Simulation summary

Calculations on the reaction Ir(cyclo[CCHCHCHCH])(C2H4)2* → Ir(C2H4)2* + cyclo[CCHCHCHCH]* on Ir(211) with rev-vdW-DF2 (remark: the barrier may be too low, as DFT didn't follow the whole path) yield a stretched Ir-C bond length in the TS geometry (bond breaking) of 2.71 angstrom, a ν_imag of the transition state (magnitude, slab frozen) of 29 cm-1, a q_ads(TS), net Bader charge of -0.48 e and a ΔZPE‡ (forward) of -0.04 eV.